Computed values

Formula; Case; Method; Remark; Result
Si(100)-(2×1) surface with one NH2 and one H per dimer and all NH2 groups aligned on one side of the row; reaction N-H* + RuO4 → N-RuO3(OH)*, supercell area of 1.18 nm²; rev-vdW-DF2//r2SCAN+rVV10; not checked against measurements; reaction energy with the products still adsorbed, referenced to the separated reactants 0.23 eV
amorphous SiO2 with 4.1 OH/nm²; reaction O-H* + Y(MeCp)3 → O-Y(MeCp)2* + MeCpH (Y(MeCp)3 = tris(methylcyclopentadienyl)yttrium), supercell area of 1.45 nm²; ωB97M-V//r2SCAN+rVV10; "not checked against measurements; one patch of a glass that a learned potential made; the slab has a lower form"; "reaction energy with the products still adsorbed, referenced to the separated reactants -1.76 eV; overall reaction energy, separated reactants to separated products -0.79 eV; reaction energy from the separated reactants to the separated products, with the surface annealed -1.37 eV; desorption energy of the gaseous by-product 0.96 eV"
bare amorphous HfO2; "reaction [C4H9S]* + Ru(tmm)(CO)3 → [C4H9S]Ru(tmm)(CO)2* + CO (Ru(tmm)(CO)3 = tricarbonyl(trimethylenemethane)ruthenium) at a full inhibitor layer of butanethiol (bound by BuSH → C4H9S* + H*; 0.8 per nm²), 1.19 nm² cell"; optB88-vdW//r2SCAN+rVV10; "not checked against measurements; one patch of a glass that a learned potential made"; "reaction energy with the products still adsorbed, referenced to the separated reactants -0.52 eV; overall reaction energy, separated reactants to separated products -0.22 eV"
Ru(0001) at full monolayer H* coverage on fcc sites; reaction Ru(tmm)(CO)3 → Ru(tmm)(CO)2* + CO* (Ru(tmm)(CO)3 = tricarbonyl(trimethylenemethane)ruthenium), supercell area of 1.01 nm²; r2SCAN+rVV10; not checked against measurements; reaction energy with the products still adsorbed, referenced to the separated reactants -0.35 eV
amorphous WO3 with 4.1 OH per nm² (a model of tungsten's native oxide), carrying the product of Ru(PhEt)(Et-chd) → Ru(PhEt)* + Et-chd; reaction Ru(PhEt)* + H2 → RuH(PhEt·H)*, supercell area of 1.46 nm²; r2SCAN+rVV10; "not checked against measurements; one patch of a glass that a learned potential made; the precursor's own reaction is doubtful"; reaction energy with the products still adsorbed, referenced to the separated reactants 0.14 eV
Mo(110)-(2×1)-O (0.5 ML, threefold hollow sites); "reaction Ru(tmm)(CO)3 → C7H5O3Ru* + H* (by C-H scission, on the surface's metal atoms; Ru(tmm)(CO)3 = tricarbonyl(trimethylenemethane)ruthenium), supercell area of 1.12 nm²"; optB88-vdW//r2SCAN+rVV10; not checked against measurements; reaction energy with the products still adsorbed, referenced to the separated reactants -0.80 eV
clean TiN(100); reaction NiCp2 → Ni(C5H5)* + C5H5* (NiCp2 = bis(cyclopentadienyl)nickel), supercell area of 1.16 nm²; optB88-vdW//r2SCAN+rVV10; not checked against measurements; reaction energy with the products still adsorbed, referenced to the separated reactants -3.22 eV
clean cobalt (0001) surface; "reaction CoCp(CO)2 → Co(CO)2* + C5H5* (CoCp(CO)2 = dicarbonyl(cyclopentadienyl)cobalt) at a full inhibitor layer of acetylacetone (enol) (bound by Hacac → C5H7O2* + ½ H2; 2.7 per nm²), less one molecule per cell,, supercell area of 1.47 nm²"; rev-vdW-DF2//r2SCAN+rVV10; "not checked against measurements; other bonds change too"; reaction energy with the products still adsorbed, referenced to the separated reactants -1.21 eV
clean copper (111) surface; "reaction Ru(tmm)(CO)3 → Ru(tmm)(CO)2* + CO* (Ru(tmm)(CO)3 = tricarbonyl(trimethylenemethane)ruthenium) at a full inhibitor layer of isopropanol (bound by iPrOH → C3H7O* + ½ H2; 3.4 per nm²), less one molecule per cell,, supercell area of 1.48 nm²"; optB88-vdW//r2SCAN+rVV10; "not checked against measurements; the inhibitors move aside, over an unknown barrier"; reaction energy with the products still adsorbed, referenced to the separated reactants -0.49 eV
clean tungsten (110) surface; "reaction HfCp(NMe2)3 → Hf(C5H5)(NMe2)2* + NMe2* (HfCp(NMe2)3 = (cyclopentadienyl)tris(dimethylamido)hafnium) at a full inhibitor layer of (dimethylamino)dimethyl(octyl)silane (bound by SiMe2(nOct)(NMe2) → SiC11H26N* + CH3*; 1.3 per nm²), supercell area of 1.48 nm²"; rev-vdW-DF2//r2SCAN+rVV10; "not checked against measurements; the inhibitors move aside, over an unknown barrier"; reaction energy with the products still adsorbed, referenced to the separated reactants 0.78 eV
clean (111) face of CoSi2 exposing a Si-Co-Si triple layer; "reaction C5H14NSi* → CH3* + C4H11NSi* at a full inhibitor layer of (dimethylamino)trimethylsilane (bound by SiMe3(NMe2) → SiC5H14N* + H*; 2.7 per nm²), supercell area of 1.10 nm²"; optB88-vdW//r2SCAN+rVV10; "r2SCAN+rVV10 missed its lab check on layers' densities and losses; the products may lie far above their lowest places"; reaction energy before product desorption 0.48 eV
amorphous Si3N4 with 4.3 NH2 and 4.3 NH per nm²; "reaction [C4H10O3Si]H* + MoCl5 → [C4H10O3Si]MoCl4* + HCl at a full inhibitor layer of butyltrihydroxysilane (bound by Si(nBu)(OH)3 + NH2* → SiC4H11O3* + NH3; 3.4 per nm²), 1.16 nm² cell"; r2SCAN+rVV10; "not checked against measurements; its edge-sharing tetrahedra may be unusually reactive; one patch of a glass that a learned potential made; the slab has a lower form"; "reaction energy with the products still adsorbed, referenced to the separated reactants -0.10 eV; overall reaction energy, separated reactants to separated products 0.08 eV"
amorphous MoO3 with 4.1 OH per nm² (a model of molybdenum's native oxide); "reaction O-H* + Ru(EtCp)2 → O-Ru(EtCp)* + EtCpH (Ru(EtCp)2 = bis(ethylcyclopentadienyl)ruthenium) at a full inhibitor layer of aniline (bound by aniline + OH* → C6H6N* + H2O; 2.7 per nm²), 1.46 nm² cell"; optB88-vdW//r2SCAN+rVV10; "not checked against measurements; a surface atom is drawn up, over an unknown barrier; one patch of a glass that a learned potential made"; "reaction energy with the products still adsorbed, referenced to the separated reactants 0.27 eV; overall reaction energy, separated reactants to separated products 1.29 eV"